DFT results

* diamond cubic Si [Fd-3m], Al on Si's site next to interstitial Ni, charge 0, spin 1/2, about Cs symmetry, nucleus: Si with 4 Si at 2.36 Å, 5.88 Å from the atom with the most spin, mean of 2 alike: DD-PBE0 on HSE06 geometries (remark: the isotropic part lacks core polarization) isotropic hyperfine constant a(²⁹Si) -9.85 MHz, b(²⁹Si) (A∥ = a + 2b) -2.63 MHz